DFT results

At the PBEsol level, orthorhombic Zr2PdC [Cmcm] shows an average volume per atom of 15.6 Å3/atom.